First-principles data

tetragonal SrMgSb2 (space group I4/mmm, #139) / r2SCAN+rVV10 / N_4d(EF) of Sr in states/(eV·Sr atom): 0.26 / N_5s(EF) of Sb in states/(eV·Sb atom): 0.008 / N_5p(EF) of Sb in states/(eV·Sb atom): 0.23
orthorhombic SrFeHf2N4 (space group Cmcm, #63) / r2SCAN / N_4d(EF) of Sr in states/(eV·Sr atom): 0.086 / N_3d(EF) of Fe in states/(eV·Fe atom): 0.82 / N_5d(EF) of Hf in states/(eV·Hf atom): 0.25 / N_2p(EF) of N in states/(eV·N atom): 0.083
orthorhombic CaCoSi3 (space group Cmmm, #65) / r2SCAN / N_3d(EF) of Ca in states/(eV·Ca atom): 0.30 / N_3d(EF) of Co in states/(eV·Co atom): 1.10 / N_3p(EF) of Si in states/(eV·Si atom): 0.29
La2Pd4InGe3 (space group P-4m2) / r2SCAN / N_4p(EF) of Ge in states/(eV·Ge atom): 0.52
tetragonal Sr2ZnGa3Ge4 (space group P-4m2, #115) / r2SCAN / N_4d(EF) of Sr in states/(eV·Sr atom): 0.11 / N_3d(EF) of Zn in states/(eV·Zn atom): 0.005 / N_4s(EF) of Ga in states/(eV·Ga atom): 0.068 / N_4p(EF) of Ga in states/(eV·Ga atom): 0.14 / N_4s(EF) of Ge in states/(eV·Ge atom): 0.043 / N_4p(EF) of Ge in states/(eV·Ge atom): 0.22
tetragonal La2CuZn4Ga3 (space group P-4m2, #115) / r2SCAN / N_5d(EF) of La in states/(eV·La atom): 0.81 / N_4f(EF) of La in states/(eV·La atom): 0.081 / N_3d(EF) of Cu in states/(eV·Cu atom): 0.10 / N_3d(EF) of Zn in states/(eV·Zn atom): 0.013 / N_4s(EF) of Ga in states/(eV·Ga atom): 0.024 / N_4p(EF) of Ga in states/(eV·Ga atom): 0.35
monoclinic Pd8Pt2Zn (space group C2/m, #12) / r2SCAN / N_4d(EF) of Pd in states/(eV·Pd atom): 1.32 / N_5d(EF) of Pt in states/(eV·Pt atom): 1.64 / N_3d(EF) of Zn in states/(eV·Zn atom): 0.009
Ba2PdOsO6 (space group C2/m) / r2SCAN / N_5d(EF) of Ba in states/(eV·Ba atom): 0.013 / N_4d(EF) of Pd in states/(eV·Pd atom): 0.040 / N_5d(EF) of Os in states/(eV·Os atom): 0.24 / N_2p(EF) of O in states/(eV·O atom): 0.041